Simulation summary

HgCdSe2 (P3m1) (in the unit cell of HgZnSe2) was studied in PET-OMAD-S (machine-learned potential) (remark: without LO-TO splitting), where its ω_max(Γ) equals 224 cm-1.
Within MACE-MPA-0 (machine-learned potential), PdPtSn4 (P4/mmm) is found to have a mean atomic volume of 24 Å³/atom.
Within HSE06, LaNiCu2 (R-3m) (in the unit cell of SrNiCu2) is found to have a calculated band gap Eg of 0.0 eV.
Zn5S2SeTe2 (Cm) was studied in DD-r²SCANH+SOC, where its calculated direct band gap equals 2.243 eV.
CdZn2SSe2 (Cm) (+3% uniaxial deformation along [100]) was studied in Stillinger-Weber (force field), where its mean atomic volume equals 24 Å³/atom.
Within rev-vdW-DF2, LaCuTe (P-6m2) is found to have a mean atomic volume of 25 Å³/atom.
Within HSE06, SnGe4 (R3m) is found to have a ΔEf of 0.0 eV atom⁻¹.
Within PBEsol, Hf2TiTaN (P4/mmm) is found to have a D(E) averaged from about 0.2 eV below to about 0.2 eV above EF of 0.643 states/eV per atom, a polycrystalline shear modulus in the Voigt-Reuss-Hill approximation of 98.58 GPa, a Young's modulus (Voigt–Reuss–Hill average) of 250.5 GPa, a single-crystal elastic constant C11 of 305.2 GPa, a single-crystal elastic constant C12 of 109.4 GPa and a single-crystal elastic constant C13 of 132.9 GPa.